(100)-oriented MoTa4 surface (No. 87), 10.9 Å film
functional: EAM (force field)
surface energy: 2.4 J/m²

(100)-oriented Ni2PtZr2 surface (No. 127), 10.3 Å film
functional: DFT (LDA)
work function: 4.0 eV

BaSrPt2Ga2 (P-3m1), (11-20) surface, 10.9 Å film
functional: DFT-HSE06
work function: 3.1 eV

PtNi3Co4W4Ti4 (No. 71)
functional: DFT-r2SCAN
density: 12.07 g/cm³
mean distance to the nearest neighbour: 2.562 Å
lattice constant a: 7.247 Å
lattice constant b: 7.454 Å
lattice constant c: 7.813 Å
mean distance from Pt to its 12 nearest neighbours: 2.691 Å

CoV3 (No. 223), Mn_V defect, 1 in 24
functional: DFT-r2SCAN
remark: doubtful
density of states within about 0.4 eV of the Fermi level: 0.910 states/eV per atom
spin polarisation near the Fermi level: 3.91 %
net spin moment of the cell: 2.462 μB
largest spin moment on one atom: 2.477 μB

In4Se3S, As_Se defect (site 3 of 3) in a sheet, 1 in 12
functional: r2SCAN+D3(BJ)
substitution energy: 2.0 eV

Zn3Au3Ca (No. 176)
functional: DFT-r2SCAN
remark: doubtful
density of states within about 0.4 eV of the Fermi level: 0.244 states/eV per atom

(110)-oriented quaternary Heusler SnCoRhMn surface, 8.6 Å film
functional: MS-B86bl
remark: doubtful: it includes the strain energy of another functional's geometry
surface energy: 1.7 J/m²

MnKCO3F (No. 188), neutral V_K defect, 42-atom cell, from the pure elements
functional: DFT-r2SCAN
remark: not the ground state
formation energy: 3.4 eV

Al4Au3MgCa2 (No. 21), In_Al defect (site 1 of 3), 1 in 12
functional: vdW-DF-cx
density of states within about 0.4 eV of the Fermi level: 0.494 states/eV per atom

K4Cs2I5Br (No. 38)
functional: DFT-HSE06
volume: 50 Å³ per atom

VMgO2 (No. 141), Mo_V defect, 1 in 8
functional: DFT (LDA)
remark: doubtful: the moment doesn't fit the electron count, so bands are partly filled on this k-mesh
calculated gap between filled and empty levels: 0.000 eV